With HSE06, we obtain for Cs4TlSbCl12 (space group I41/amd) a computed Eg (with SOC) of 1.92 eV.

With r²SCAN, we obtain for the Co-Ni-Ir compound Co₂Ni₂Ir (space group C2/m) a cobalt site moment of 2.06 μB, a nickel site moment of 0.82 μB and an iridium site moment of 0.82 μB.